First-principles data

formula  space group  case  method  remark  result
t-phase Hf$_{0.5}$Zr$_{0.5}$O$_2$ (P42/nmc) with 6.25% Lu (cation-site basis) and 1.56% compensating O vacancies (O-site basis)  -  polar-phase (001) in-plane lattice, ε$_∥$ = -2%, this phase in its lowest-energy epitaxial orientation, single quasirandom Hf$_{15}$Zr$_{15}$Lu$_2$O$_{63}$ supercell  r2SCAN+rVV10  -  density 8.599 g/cm³; effective polar phonon frequency 235 cm-1
vacancy-compensated Zn-doped Hf$_{0.5}$Zr$_{0.5}$O$_2$ (monoclinic, P21/c) with 3.12% Zn on cation sites and 1.56% vacancies on O sites  -  polar-phase (111) in-plane lattice, ε$_∥$ = -2%, this phase in its lowest-energy epitaxial orientation, single quasirandom Zr$_{16}$Hf$_{15}$ZnO$_{63}$ supercell  r2SCAN+rVV10  the monoclinic phase is strongly distorted  density 7.862 g/cm³; effective polar phonon frequency 303 cm-1
Mg-Nb co-doped wurtzite GaN with 8.33% Mg and 4.17% Nb on the cation sites  -  no applied stress, one SQS realization with cell contents Ga$_{42}$Mg$_4$Nb$_2$N$_{48}$  r2SCAN+rVV10  -  density 5.824 g/cm³; effective polar phonon frequency (perpendicular to c) 544 cm-1; effective polar phonon frequency (along c) 516 cm-1
polar orthorhombic Hf$_{0.5}$Zr$_{0.5}$O$_2$ (space group 29) with cation-site Gd at 6.25% and compensating O vacancies on 1.56% of the O sublattice  -  (001) film, +2% epitaxial strain, one Hf$_{15}$Zr$_{15}$Gd$_2$O$_{63}$ SQS supercell  r2SCAN+rVV10  -  density 7.981 g/cm³; effective polar phonon frequency 280 cm-1
Ta$_2$Si  I4/mcm  Si lattice sites left vacant at random, 6.2 defects per 100 lattice sites, i.e. 19% of the Si sublattice  DFT (PBEsol)  -  density 13.9 g/cm³; volume change from the perfect crystal with as many sites (uncertain by 0.5 points or more) -2.8 %
RhSi (amorphous)  -  quenched from the melt  DFT (PBEsol)  not fully relaxed; a learned potential made the glass  density 7.83 g/cm³; volume change from the Pnma crystal with as many atoms (uncertain by 0.5 points or more) 2.8 %
Mo$_2$N  I4$_1$/amd  N lattice sites left vacant at random, 6.2 defects per 100 lattice sites, i.e. 19% of the N sublattice  DFT (PBEsol)  the perfect host distorts too; even the perfect host changes shape in PBEsol, so it may not keep this structure  density 9.76 g/cm³; volume change from the perfect crystal with as many sites (uncertain by 0.5 points or more) -3.1 %
Zn-Zr co-doped wurtzite AlN with 16.7% Zn and 16.7% Zr on the cation sites  -  (0001) film, -1% epitaxial strain, one Al$_{32}$Zn$_8$Zr$_8$N$_{48}$ SQS supercell  r2SCAN+rVV10  -  density 4.292 g/cm³; effective polar phonon frequency (perpendicular to c) 590 cm-1; effective polar phonon frequency (along c) 481 cm-1
wurtzite AlN with Mg on 8.33% of the cation sites and Zr on 8.33% of the cation sites  -  (0001) film at -1% biaxial strain, one quasi-random Al40Mg4Zr4N48 cell  r2SCAN+rVV10  -  density 3.553 g/cm³; effective polar phonon frequency (perpendicular to c) 649 cm-1; effective polar phonon frequency (along c) 558 cm-1
wurtzite ZnO alloyed with Sr at 8.33% of the cation sites  -  no applied stress, one SQS realization with cell contents Zn$_{44}$Sr$_4$O$_{48}$  r2SCAN+rVV10  -  density 5.639 g/cm³; effective polar phonon frequency (perpendicular to c) 387 cm-1; effective polar phonon frequency (along c) 362 cm-1
wurtzite AlN alloyed with B at 4.17% of the cation sites  -  (0001) film, +3% epitaxial strain, one Al$_{46}$B$_2$N$_{48}$ SQS supercell  r2SCAN+rVV10  -  density 3.163 g/cm³; effective polar phonon frequency (perpendicular to c) 611 cm-1; effective polar phonon frequency (along c) 590 cm-1
tetragonal (P42/nmc) ZrO2  -  clamped to the polar phase's (011) plane at +3% biaxial strain, in its own lowest orientation  r2SCAN+rVV10  the tetragonal cell is distorted, and is tetragonal only on average  density 5.845 g/cm³; effective polar phonon frequency 252 cm-1
vacancy-compensated Be-doped HfO$_2$ (monoclinic, P21/c) with 3.12% Be on cation sites and 1.56% vacancies on O sites  -  polar-phase (111) in-plane lattice, ε$_∥$ = 0%, this phase in its lowest-energy epitaxial orientation, single quasirandom Hf$_{31}$BeO$_{63}$ supercell  r2SCAN+rVV10  the monoclinic phase is strongly distorted  density 9.773 g/cm³; effective polar phonon frequency 279 cm-1
polar orthorhombic (Pca21) HfO2 with Be on 9.38% of the cation sites and compensating vacancies on 4.69% of the O sites  -  stress-free, one quasi-random Hf29Be3O61 cell  r2SCAN+rVV10  the polar phase is strongly distorted; a more distorted form of the stress-free polar phase is lower  density 9.765 g/cm³; effective polar phonon frequency 294 cm-1
Al2Sc  Fd-3m  randomly placed Sc vacancies, 5.9 per 100 lattice sites, or 18% of the Sc sites  DFT (PBEsol)  -  density 2.84 g/cm³; volume change from the perfect crystal with as many sites (uncertain by 0.5 points or more) -0.4 %
Ca-Zr co-doped wurtzite AlN with 25% Ca and 25% Zr on the cation sites  -  no applied stress, one SQS realization with cell contents Al$_{24}$Ca$_{12}$Zr$_{12}$N$_{48}$  r2SCAN+rVV10  -  density 3.830 g/cm³; effective polar phonon frequency (perpendicular to c) 506 cm-1; effective polar phonon frequency (along c) 394 cm-1
solid Ga(C5H10NOS)3 (C5H10NOS has SMILES CCN(CC)C(=O)[S-])  -  molecular crystal, space group P-1, 2 formula units per primitive cell, hypothetical packing copied from the In analogue  rev-vdW-DF2  -  density 1.452 g/cm³
TiAl  P4/mmm  Ti lattice sites left vacant at random, 2.9 defects per 100 lattice sites, i.e. 6% of the Ti sublattice  DFT (PBEsol)  -  density 3.82 g/cm³; volume change from the perfect crystal with as many sites (uncertain by 0.5 points or more) -0.8 %
tetragonal (P42/nmc) Hf0.5Zr0.5O2 with Al on 12.5% of the cation sites, Ce on 6.25% of the cation sites and compensating vacancies on 3.12% of the O sites  -  stress-free, one quasi-random Hf13Zr13Al4Ce2O62 cell  r2SCAN+rVV10  the tetragonal cell is distorted, and is tetragonal only on average  density 7.579 g/cm³; effective polar phonon frequency 274 cm-1
Si-substituted ZrO$_2$ (monoclinic, P21/c) with a Si cation fraction of 6.25%  -  polar-phase (111) in-plane lattice, ε$_∥$ = -1%, this phase in its lowest-energy epitaxial orientation, single quasirandom Zr$_{30}$Si$_2$O$_{64}$ supercell  r2SCAN+rVV10  the monoclinic phase is strongly distorted  density 5.630 g/cm³; effective polar phonon frequency 301 cm-1
WSi$_2$  I4/mmm  randomly distributed substitutional B on Si sites, 3.2 defects per 100 lattice sites, i.e. 5% of the Si sublattice  DFT (PBEsol)  -  density 10.0 g/cm³; volume change from the perfect crystal with as many sites (uncertain by 0.5 points or more) -1.3 %
vacancy-compensated Fe-doped Hf$_{0.5}$Zr$_{0.5}$O$_2$ (monoclinic, P21/c) with 12.5% Fe on cation sites and 3.12% vacancies on O sites  -  no applied stress, one SQS realization with cell contents Hf$_{14}$Zr$_{14}$Fe$_4$O$_{62}$  r2SCAN+rVV10  -  density 7.533 g/cm³; effective polar phonon frequency 341 cm-1
t-phase ZrO$_2$ (P42/nmc) with 6.25% Sc (cation-site basis) and 1.56% compensating O vacancies (O-site basis)  -  polar-phase (111) in-plane lattice, ε$_∥$ = +1%, this phase in its lowest-energy epitaxial orientation, single quasirandom Zr$_{30}$Sc$_2$O$_{63}$ supercell  r2SCAN+rVV10  -  density 5.884 g/cm³; effective polar phonon frequency 206 cm-1
wurtzite AlN alloyed with Yb at 25% of the cation sites  -  no applied stress, one SQS realization with cell contents Al$_{36}$Yb$_{12}$N$_{48}$  r2SCAN+rVV10  -  density 5.478 g/cm³; effective polar phonon frequency (perpendicular to c) 593 cm-1; effective polar phonon frequency (along c) 499 cm-1